Calculated properties

| formula | space group | case | functional | remark | result |
|---|---|---|---|---|---|
| monoclinic Sn3Cd3Ba2Li2 | Cm, #8 | ε_biax = -1.5% in the (100) plane | PET-OMAD-S (machine-learned potential) | - | atomic volume 26.1 Å³ per atom |
| tetragonal CdHgSTe | P-4m2, #115 | - | r2SCAN meta-GGA | - | shear modulus (VRH average) 11.94 GPa; polycrystalline Young's modulus (Hill) 33.09 GPa; C11 74.95 GPa; C12 28.82 GPa; C13 42.19 GPa |
| hexagonal close-packed Ni | - | - | DFT (PBEsol) | - | lowest zone-center optical phonon frequency (negative if imaginary) 141.4 1/cm |
| RuWO5 | Amm2 | - | DFT-LDA | doubtful: it includes the strain energy of another functional's geometry | enthalpy of formation -1.91 eV/atom |